Computed values

a-InGaZnO4, O atom (bonded to 2 In and 1 Ga; 3.92 Å from the defect) at an O vacancy holding two H (charge 0; as two H on metals; the missing O was bonded to 3 In and 1 Zn; nearest metals In at 1.8 Å, Zn at 2.0 Å, In at 2.2 Å, In at 2.6 Å and Ga at 3.5 Å) by LAK on r2SCAN geometries (remark: such values missed their lab check; a learned potential made the glass; includes a lasting rearrangement of the glass) → ¹⁷O quadrupolar coupling constant C_Q 5.34 MHz
a-In-Ga-O (cation ratio In:Ga = 1:1), O atom (bonded to 2 In and 2 Ga; 3.95 Å from the defect) at an O vacancy (charge +2; the missing O was bonded to 1 In and 2 Ga; nearest metals In at 2.1 Å, Ga at 2.2 Å, Ga at 2.3 Å, Ga at 2.7 Å and Ga at 3.2 Å) by HSE06 on r2SCAN geometries (remark: such values missed their lab check; a learned potential made the glass; includes a lasting rearrangement of the glass) → ¹⁷O quadrupolar coupling constant C_Q -3.68 MHz
amorphous In-Ga-Zn-O (In:Ga:Zn = 3:1:2), O atom (bonded to 3 In; 3.73 Å from the defect) at an O vacancy holding one H (charge +1; as H on metal; the missing O was bonded to 3 In; nearest metals In at 2.0 Å, In at 2.0 Å, In at 2.2 Å, Ga at 3.5 Å and Zn at 3.7 Å) by HSE06 on r2SCAN geometries (remark: such values missed their lab check; a learned potential made the glass) → ¹⁷O quadrupolar coupling constant C_Q 4.30 MHz
a-Ga-Zn-O (cation ratio Ga:Zn = 2:1), O atom (bonded to 2 Ga and 1 Zn; 2.45 Å from the defect) at interstitial H (charge -1; as a hydroxyl; nearest metals Ga at 2.4 Å, Ga at 2.4 Å, Ga at 2.5 Å, Ga at 2.5 Å and Ga at 2.6 Å) by r²SCAN (remark: such values missed their lab check; a learned potential made the glass; metals trap two of the electrons, and in HSE06 such forms are almost never as stable as charge +1) → ¹⁷O quadrupolar coupling constant C_Q 5.86 MHz, quadrupolar asymmetry 0.69